DFT results

* Ca2IrInN (space group No. 123): r²SCAN mean atomic volume 19.8 Å^3/atom
* BaCa2SeO6 (space group No. 148), biaxial ε_∥ = -1%, (0001) plane: HSE06 (remark: without LO-TO splitting) maximum zone-center phonon frequency (no LO-TO splitting) 728 1/cm